compound & space group & functional & electron effective mass m$_{e}$* at 6° to [101] [m₀] & electron effective mass along b [m₀] & electron effective mass m$_{e}$* at 13° to [10$\bar{1}$] [m₀] \\
\hline
Lu(OH)2Br & P21/m & r2SCAN+rVV10 & 0.84 & 0.92 & 2.5 \\